Simulation summary

| Formula | Space group | System | Method | Result |
|---|---|---|---|---|
| ordered SrGa1.5Al2.5 | P2, no. 3 | at 3 GPa | PBE+D3(BJ) | density of states within about 0.2 eV of the Fermi level 0.223 states/eV per atom |
| Gd3AlC | Pm-3m, no. 221 | (001)-plane biaxial strain: -0.5% | r2SCAN | density of states within about 0.2 eV of the Fermi level 0.411 states/eV per atom; spin polarisation near the Fermi level -16.86 %; largest spin moment on one atom 6.830 μB |
| AuCu2 | I4/mmm | +1% uniaxial strain along [110], other dimensions held | PBEsol | density of states within about 0.2 eV of the Fermi level 0.302 states/eV per atom; mean Fermi velocity 10.26 10⁵ m/s; energy relative to the unstrained cell 0.889 meV/atom; uniaxial stress, positive in tension 2.465 GPa |
| CaZrSn2Si2 | Imm2, no. 44 | - | PBE | density of states within about 0.2 eV of the Fermi level 0.526 states/eV per atom |